DFT results

- a free-standing (111) film of 5 cation layers cut from polar orthorhombic (Pca21) HfO2, polar axis c, with 3 H2O taken up on each face per 45 Å² cell: r2SCAN+rVV10 (remark: not checked against measurements) parent bulk phase energy with the monoclinic (P21/c) bulk set to zero 44.8 meV per cation